Simulation summary

- Nb₃Ru₄Cu intermetallic (No. 139), (100) face, 4.4 Å slab: r²SCAN+rVV10+SOC (remark: doubtful: it includes the strain energy of another functional's geometry) surface energy σ 2.6 J/m^2
- LaOSe₂Te (No. 129), (100) face, 6.2 Å slab: DFT-r2SCAN surface energy σ 0.6 J/m^2
- Y4ZrSi3 (P-31m), Hf substituting for Zr, 1 in 4: DFT-r2SCAN energy of substitution 0.2 eV
- YCoAl₂ intermetallic, (001) film, ~14 Å thick: HISS E_vac − EF 4.0 eV
- FeIr₂Rh intermetallic (No. 25), (110) face, 4.3 Å slab: LDA+SOC (remark: not the ground state; doubtful: it includes the strain energy of another functional's geometry) surface energy σ 2.6 J/m^2
- VW₃Cr₄ intermetallic (No. 123): DFT-r2SCAN DOS near EF (about ±0.2 eV) 0.566 states/eV per atom
- wurtz-stannite Ag₂GeHgS₄: MS0 harmonic mean of the directional hole effective masses 0.360 m0, median optical excitation energy 5.026 eV
- GeLi₂PbSe₄ (No. 121), (100) face, 6.8 Å slab: DFT-PBEsol CBM depth below vacuum 4.2 eV